{"formula": "Mg3SeS2", "sg": "#71", "case": "S_{i}, at the defect's most favorable μ limit", "xc": "r2SCAN with HSE06 band edges", "E_form at the VBM (q = +2) [eV]": 1.83, "E_form at the VBM (q = +1) [eV]": 1.80, "E_form at the VBM (q = 0) [eV]": 2.42, "E_form at the VBM (q = -1) [eV]": 6.52}
{"formula": "germanium disulfide", "sg": "#122", "case": "F_{S}, at the defect's most favorable μ limit", "xc": "r2SCAN with HSE06 band edges", "E_form at the VBM (q = +1) [eV]": -0.60, "E_form at the VBM (q = 0) [eV]": 1.21, "E_form at the VBM (q = -1) [eV]": 3.19}
{"formula": "CsErCdTe3", "sg": "Cmcm", "case": "In on Cd's site, in the growth that favours it most", "xc": "r2SCAN+rVV10 with HSE06 band edges", "E_form at the VBM (q = +1) [eV]": -0.73, "E_form at the VBM (q = -1) [eV]": 2.57}
{"formula": "SrCa2BiN (strontium calcium bismuth nitride)", "sg": "#123", "case": "V_{Ca}, at the defect's most favorable μ limit", "xc": "r2SCAN+rVV10 with HSE06 band edges", "E_form at the VBM (q = 0) [eV]": 2.38, "E_form at the VBM (q = -1) [eV]": 2.38, "E_form at the VBM (q = -2) [eV]": 2.40}
{"formula": "AgZn2InTe4 (silver zinc indium telluride)", "sg": "#121", "case": "In_{Zn}, at the defect's most favorable μ limit", "xc": "r2SCAN+rVV10 with HSE06 band edges", "remark": "further charges may be stable", "E_form at the VBM (q = +1) [eV]": -0.48, "E_form at the VBM (q = -1) [eV]": 2.74}
{"formula": "C19H20O", "sg": "#36", "case": "V_{O}, in equilibrium with the host's decomposition products", "xc": "r2SCAN+rVV10 with HSE06 band edges", "E_form at the VBM (q = +1) [eV]": 1.63, "E_form at the VBM (q = 0) [eV]": 2.95, "E_form at the VBM (q = -1) [eV]": 6.56}
{"formula": "LuSeO3F", "sg": "#11", "case": "V_{F}, at the defect's most favorable μ limit", "xc": "r2SCAN with HSE06 band edges", "remark": "further charges may be stable", "E_form at the VBM (q = +1) [eV]": -0.30, "E_form at the VBM (q = 0) [eV]": 3.70}
{"formula": "Zn3Ca3Te2O12 garnet", "case": "V_{Zn}, at the defect's most favorable μ limit", "xc": "r2SCAN with HSE06 band edges", "E_form at the VBM (q = +4) [eV]": 0.74, "E_form at the VBM (q = +2) [eV]": 1.59, "E_form at the VBM (q = +1) [eV]": 2.83, "E_form at the VBM (q = -1) [eV]": 5.37, "E_form at the VBM (q = -2) [eV]": 7.37}